Task: estimate the HSE06 with spin-orbit coupling result for Pb₂ZrTiO₆ in I4mm, tetragonal.
Answer: conduction-band-edge spin splitting calculated with HSE06 21 meV, linear spin-splitting coefficient at the conduction band minimum (HSE06) 0.45 eV Å, HSE06 Rashba fraction of the CBM spin texture 100 %, fraction of the CBM spin texture along a single axis (HSE06) 50 %, overall proportion of CBM spin polarization along one axis from HSE06 50 % and ΔE_valley (VBM, HSE06) 0.000 meV

Task: estimate the HSE06 with spin-orbit coupling result for HgTe in P3₂21, trigonal.
Answer: conduction-band-edge spin splitting calculated with HSE06 0.000 meV, linear spin-splitting coefficient at the conduction band minimum (HSE06) 0.27 eV Å, HSE06 Rashba fraction of the CBM spin texture 0.00 %, fraction of the CBM spin texture along a single axis (HSE06) 90 %, overall proportion of CBM spin polarization along one axis from HSE06 89 % and ΔE_valley (VBM, HSE06) 0.000 meV

Q: What does HSE06 with spin-orbit coupling give for Bi₁₅SbO₂₄ in P1, triclinic?
A: The conduction-band-edge spin splitting calculated with HSE06 is 5 meV, the linear spin-splitting coefficient at the conduction band minimum (HSE06) is 0.16 eV Å, the HSE06 Rashba fraction of the CBM spin texture is 10 %, the fraction of the CBM spin texture along a single axis (HSE06) is 62 %, the overall proportion of CBM spin polarization along one axis from HSE06 is 62 % and the ΔE_valley (VBM, HSE06) is 0.000 meV.

Q: What does HSE06 with spin-orbit coupling give for ZnInGeAs3 in Cm?
A: The conduction-band-edge spin splitting calculated with HSE06 is 0.000 meV, the linear spin-splitting coefficient at the conduction band minimum (HSE06) is 0.22 eV Å, the HSE06 Rashba fraction of the CBM spin texture is 84 %, the fraction of the CBM spin texture along a single axis (HSE06) is 86 %, the overall proportion of CBM spin polarization along one axis from HSE06 is 86 % and the ΔE_valley (VBM, HSE06) is 0.000 meV.

Q: What does HSE06 with spin-orbit coupling give for Cd₄Te₃Se in Pmm2, orthorhombic?
A: The conduction-band-edge spin splitting calculated with HSE06 is 0.000 meV, the linear spin-splitting coefficient at the conduction band minimum (HSE06) is 0.03 eV Å, the HSE06 Rashba fraction of the CBM spin texture is 0.00 %, the ΔE_valley (VBM, HSE06) is 0.000 meV and the direct–fundamental bandgap difference ΔE_g in HSE06 with SOC is 0.00 eV.